tetragonal CuAl2 (copper dialuminide) (I4/mcm, no. 140), free-standing (110) nanofilm (thickness 3.11 nm), 29 atomic planes, both surfaces truncated at the Al plane 1.35 Å above the next Al plane, ordered array of 4.9 F adatoms per nm² on the upper surface, current in the [001] direction at 300 K, site-projected within atomic spheres; r2SCAN; fraction of the ballistic conductance carried by the adsorbed F atoms: 0.4 %; fraction of the ballistic conductance carried by layer 1 from the top (Al): 2.0 %; fraction of the ballistic conductance carried by layer 2 from the top (Al): 1.2 %; fraction of the ballistic conductance carried by layer 3 from the top (Cu): 6.2 %; fraction of the ballistic conductance carried by layer 4 from the top (Al): 1.2 %; fraction of the ballistic conductance carried by layer 5 from the top (Al): 2.8 %
orthorhombic ZrSi2 (zirconium disilicide) (Cmcm, no. 63), free-standing (110) nanofilm (thickness 1.91 nm), 32 atomic planes thick, silicon outermost on each side, initially 0.37 Å from the silicon plane beneath, conduction along [001] at 300 K, decomposed by atomic-sphere weights; r2SCAN; fraction of the ballistic conductance carried by layer 1 from the top (Si): 5.0 %; fraction of the ballistic conductance carried by layer 2 from the top (Si): 3.0 %; fraction of the ballistic conductance carried by layer 3 from the top (Si): 3.6 %; fraction of the ballistic conductance carried by layer 4 from the top (Zr): 6.9 %; fraction of the ballistic conductance carried by layer 5 from the top (Zr): 7.4 %; fraction of the ballistic conductance carried by layer 6 from the top (Si): 1.4 %
tetragonal TaAs (tantalum arsenide) (I41md, no. 109), free-standing (001) nanofilm (thickness 4.1 nm), 28 atomic layers thick, inequivalent surfaces, Ta termination on top, 300 K, current along the high-conductivity in-plane <100> axis, atomic-sphere projection; r2SCAN (remark: the relaxation wasn't fully converged; magnetic here, unlike the bulk, perhaps spuriously; its moments are unsure); fraction of the ballistic conductance carried by layer 13 from the top (Ta): 2.6 %; fraction of the ballistic conductance carried by layer 14 from the top (As): 0.5 %; fraction of the ballistic conductance carried by layer 15 from the top (Ta): 3.1 %; fraction of the ballistic conductance carried by layer 16 from the top (As): 0.5 %; fraction of the ballistic conductance carried by layer 17 from the top (Ta): 3.0 %; fraction of the ballistic conductance carried by layer 18 from the top (As): 0.6 %
cubic TaC (tantalum carbide) (Fm-3m, no. 225), unsupported nanowire of diameter 0.61 nm with its axis along [111], made, 20 atoms per unit cell, composition Ta10C10, T = 300 K, transport along the wire axis, projected onto atomic spheres; r2SCAN (remark: magnetic here, unlike the bulk, perhaps spuriously); relative contribution of under-coordinated atoms to the ballistic conductance: 92.0 %
Co (P63/mmc), free-standing 0.79 nm thick (0001) film, 4 atomic layers, with 9.6 H atoms/nm² adsorbed in an ordered layer on the top face, 300 K, current along [11-20], by projection on atomic spheres; PBEsol; fraction of the ballistic conductance carried by the adsorbed H atoms: 0.5 %; layer-resolved ballistic conductance fraction (layer 1 from the top): 28.7 %; layer-resolved ballistic conductance fraction (layer 2 from the top): 23.8 %; layer-resolved ballistic conductance fraction (layer 3 from the top): 21.7 %; layer-resolved ballistic conductance fraction (layer 4 from the top): 25.3 %